Calculated properties

a-InGaZnO4 at a low density of 4.75 g/cm³, O atom (bonded to 2 In, 1 Ga and 1 Zn at 2.03 to 2.21 Å), defect-free, quenched sample 1 by r²SCAN (remark: such values missed their lab check; a learned potential made the glass) → nuclear quadrupole coupling constant C_Q of ¹⁷O -1.52 MHz, quadrupolar asymmetry parameter η_Q 0.84